{"formula": "CoPt₈", "sg": "I4/mmm", "xc": "EAM (force field)", "elastic constant C44 [GPa]": 92.54, "Poisson's ratio (Hill average)": 0.382, "longitudinal speed of sound in a polycrystal [km/s]": 4.337, "transverse speed of sound in a polycrystal [km/s]": 1.894, "elastic Debye temperature [K]": 260.8}
{"formula": "Co₄PdNi", "sg": "P6̄m2", "xc": "PET-OMat-S (machine-learned potential)", "elastic constant C44 [GPa]": 71.57, "Poisson's ratio (Hill average)": 0.289, "longitudinal speed of sound in a polycrystal [km/s]": 5.567, "transverse speed of sound in a polycrystal [km/s]": 3.032, "elastic Debye temperature [K]": 443.3}
{"formula": "Ta₈Pt", "sg": "I4/mmm", "xc": "PET-OMat-S (machine-learned potential)", "elastic constant C44 [GPa]": 63.13, "Poisson's ratio (Hill average)": 0.369, "longitudinal speed of sound in a polycrystal [km/s]": 4.039, "transverse speed of sound in a polycrystal [km/s]": 1.841, "elastic Debye temperature [K]": 236.4}
{"formula": "SrMn2Si2", "sg": "Fmmm", "xc": "SevenNet-l3i5 (machine-learned potential)", "elastic constant C44 [GPa]": 54.50, "Poisson's ratio (Hill average)": 0.192, "longitudinal speed of sound in a polycrystal [km/s]": 5.170, "transverse speed of sound in a polycrystal [km/s]": 3.192, "elastic Debye temperature [K]": 401.6}
{"formula": "In₃Ga₂AlN₆", "sg": "R3", "xc": "PET-OMAD-S (machine-learned potential)", "elastic constant C44 [GPa]": 57.73, "Poisson's ratio (Hill average)": 0.306, "Vickers hardness (empirical estimate) [GPa]": 10.35}
{"formula": "Ti₅NbAl₂C₄", "sg": "P3̄m1", "xc": "MACE-MPA-0 (machine-learned potential)", "elastic constant C44 [GPa]": 91.30, "Poisson's ratio (Hill average)": 0.213}
{"formula": "Na₃TaS₄", "sg": "I4̄2m", "xc": "SevenNet-0 (machine-learned potential)", "elastic constant C44 [GPa]": 6.63, "Poisson's ratio (Hill average)": 0.389, "longitudinal speed of sound in a polycrystal [km/s]": 3.277, "transverse speed of sound in a polycrystal [km/s]": 1.395, "elastic Debye temperature [K]": 153.1}
{"formula": "Ti₃MoC₄", "sg": "R3̄m", "xc": "MACE-MPA-0 (machine-learned potential)", "elastic constant C44 [GPa]": 230.0, "Poisson's ratio (Hill average)": 0.224, "longitudinal speed of sound in a polycrystal [km/s]": 9.796, "transverse speed of sound in a polycrystal [km/s]": 5.846, "elastic Debye temperature [K]": 888.4}